Task: estimate the HSE06 ΔSCF on r2SCAN geometries result for an In atom (neighbours O at 2.07, 2.12, 2.16 and 2.28 Å; H at 1.92 Å; nearest metal Ga at 3.11 Å; 1.92 Å from the defect) at an O vacancy holding one H (charge +1; as H on metal; the missing O was bonded to 2 In and 2 Zn; nearest metals In at 1.9 Å, In at 2.4 Å, Zn at 2.8 Å, Zn at 2.8 Å and Zn at 3.0 Å) in amorphous InGaZnO4 cooled from the melt at 270 K/ps (remark: not checked against measurements; a learned potential made the glass; without the cell's charged background, about 0.2 eV higher per unit of positive charge).
Answer: In 3d chemical shift in binding energy, referenced to the average of all In sites in the defect-free film 0.42 eV

Task: estimate the LAK ΔSCF on r2SCAN geometries result for an In atom (neighbours O at 2.10, 2.14, 2.22, 2.25, 2.29 and 2.30 Å; nearest metal In at 3.25 Å) in In2O3 with an amorphous structure (undefected host, quenched structure no. 3) (remark: not checked against measurements; a learned potential made the glass).
Answer: In 3d chemical shift in binding energy, referenced to the average of all In sites in the defect-free film 0.24 eV